Calculations on C12H8AuN5O3 (space group C2, monoclinic) (-0.75% biaxial strain in the (001) plane) with HSE06+D3(BJ) yield a calculated smallest valence-to-conduction band gap at the same k-point of 2.405 eV and a hole effective mass (harmonic mean over directions) of 1.742 m₀.
With MACE-MPA-0 (machine-learned potential), we obtain for CNTa2 (space group P4/mmm, tetragonal) a formation enthalpy of -0.79 eV atom⁻¹.
Calculations on BiIn2O8Sb (space group Immm, orthorhombic) with r²SCAN yield an elastic-constant Debye temperature TD of 443.1 K.
Calculations on ordered GaTe0.5Se0.5 (space group P-3m1, trigonal) (P-3m1 order with 0% unlike pairs) with LDA yield a ΔE relative to the P63mc configuration of 0.075 meV per atom.
With HSE, we obtain for MoSeTe (space group C2/m) a calculated band gap Eg of 0.00 eV.
Calculations on AsCa2Cs2P (space group Pmma, orthorhombic) with r²SCAN yield a ΔE relative to the P4mm configuration of -0.827 meV per atom.
With HSE, we obtain for CaLu2O4 (space group Fd-3m) a VRH Poisson's ratio of 0.315, a polycrystalline P-wave velocity of 5.281 km s⁻¹, a S-wave velocity of the polycrystalline material of 2.747 km s⁻¹ and an elastic-constant Debye temperature TD of 370.5 K.
Calculations on Mo3ReSSe7 (space group Pm, monoclinic) with vdW-DF2 yield a volume of 23.1 Å3/atom.
With HSE, we obtain for plutonium germanide (PuGe3) (space group Pm-3m, cubic) (remark: not the ground state) a density of states N(E) averaged over approximately EF ± 0.2 eV of 0.611 states/eV per atom, a spin polarization near EF of 22.18 % and a maximum local spin moment of 4.792 μ_B.
Calculations on AlGaHgSe3Te (space group P1, triclinic) with DD-r²SCANH yield a calculated band gap Eg of 2.13 eV.
With r²SCAN, we obtain for Co2FeNi3 intermetallic (space group P4/mmm, tetragonal) (remark: doubtful: it includes the strain energy of another functional's geometry) a formation enthalpy of -0.04 eV atom⁻¹.
With HSE, we obtain for Sn3Si3C4Ge2 (space group P3m1) (remark: doubtful: it includes the strain energy of another functional's geometry) a formation enthalpy of 0.53 eV atom⁻¹.